When the reaction O-AlMe(OiPr)* + H2O → O-Al(OH)(OiPr)* + CH4 (co-reactant's ligand exchange; following O-H* + AlMe2(OiPr) → O-AlMe(OiPr)* + CH4; the grafted Al is bonded to one O and one OH of the surface) on hydroxylated HfO2 (monoclinic) (-111), 2.3 terminal + 2.3 bridging OH/nm^2 (1.31 nm² supercell) is calculated with r²SCAN+rVV10, the net Bader charge of the reacting Al atom at the saddle point is 2.57 e, the net Bader charge of the reacting C atom at the saddle point is -0.60 e, the net Bader charge of the reacting O atom at the saddle point is -1.37 e and the net Bader charge of the reacting H atom at the saddle point is 0.46 e.